DFT results

According to r2SCAN+rVV10, scandium molybdenum bromide (Sc7MoBr12) (space group #148) (remark: the magnetic order is undecided) has a maximum magnetic moment on an individual atom of 0.33 Bohr magnetons, a magnetization of 0.00 T and a lowest energy among non-FM spin configurations, referenced to FM of -2 meV per magnetic atom.

At the HSE06 level, manganese titanium oxide (MnTiO4) (space group #14) shows a maximum magnetic moment on an individual atom of 2.55 Bohr magnetons, a magnetization of 0.00 T and a lowest energy among non-FM spin configurations, referenced to FM of -6 meV per magnetic atom.

According to r²SCAN, intermetallic Ni6OsZn (space group #225) has a maximum magnetic moment on an individual atom of 0.77 Bohr magnetons, a magnetization of 0.43 T, an abs((N_↑ − N_↓)/(N_↑ + N_↓)) at E_F of 16 % and a lowest energy among non-FM spin configurations, referenced to FM of 20 meV per magnetic atom.

At the r²SCAN level, scandium zirconium indium boride (ScZrInB3) (space group #164) (remark: the magnetic order is undecided) shows a maximum magnetic moment on an individual atom of 0.08 Bohr magnetons, a magnetization of 0.05 T and an abs((N_↑ − N_↓)/(N_↑ + N_↓)) at E_F of 8 %.

At the r2SCAN+rVV10 level, orthorhombic lithium superoxide shows a maximum magnetic moment on an individual atom of 0.26 Bohr magnetons, a magnetization of 0.00 T and a lowest energy among non-FM spin configurations, referenced to FM of -20 meV per magnetic atom.

At the r²SCAN level, intermetallic Fe2Co3Pd5 (space group #123) shows a maximum magnetic moment on an individual atom of 3.00 Bohr magnetons, a magnetization of 1.15 T, an abs((N_↑ − N_↓)/(N_↑ + N_↓)) at E_F of 68 % and a lowest energy among non-FM spin configurations, referenced to FM of 5 meV per magnetic atom.

At the r²SCAN level, Gd8RhTa7O32 (space group P1) (remark: the magnetic order is undecided) shows a maximum magnetic moment on an individual atom of 6.87 Bohr magnetons, a magnetization of 0.04 T and a lowest energy among non-FM spin configurations, referenced to FM of -5 meV per magnetic atom.

According to r²SCAN, Sc6Ni14PtSi7 (space group R3m) (remark: the magnetic order is undecided) has a maximum magnetic moment on an individual atom of 0.04 Bohr magnetons, a magnetization of 0.02 T, an abs((N_↑ − N_↓)/(N_↑ + N_↓)) at E_F of 4 % and a lowest energy among non-FM spin configurations, referenced to FM of 4 meV per magnetic atom.

At the r²SCAN level, europium hafnium nitride (EuHf3N5) (space group #63) (remark: the magnetic order is undecided) shows a maximum magnetic moment on an individual atom of 6.10 Bohr magnetons, a magnetization of 0.61 T, an abs((N_↑ − N_↓)/(N_↑ + N_↓)) at E_F of 99 % and a lowest energy among non-FM spin configurations, referenced to FM of 3 meV per magnetic atom.

According to r²SCAN, Ca2LaMn2O7 (space group Cmc21) (remark: the magnetic order is undecided) has a maximum magnetic moment on an individual atom of 2.87 Bohr magnetons, a magnetization of 0.00 T, an abs((N_↑ − N_↓)/(N_↑ + N_↓)) at E_F of 0.00 % and a lowest energy among non-FM spin configurations, referenced to FM of -1 meV per magnetic atom.

According to r²SCAN, TlTi2OTe2 (space group P4/mmm) has a maximum magnetic moment on an individual atom of 0.67 Bohr magnetons, a magnetization of 0.00 T, an abs((N_↑ − N_↓)/(N_↑ + N_↓)) at E_F of 0.00 % and a lowest energy among non-FM spin configurations, referenced to FM of -61.9 meV per magnetic atom.

At the r2SCAN+U level, Gd15MgTi15SiO48 (space group #1) shows a maximum magnetic moment on an individual atom of 6.84 Bohr magnetons, a magnetization of 1.12 T and a lowest energy among non-FM spin configurations, referenced to FM of -24 meV per magnetic atom.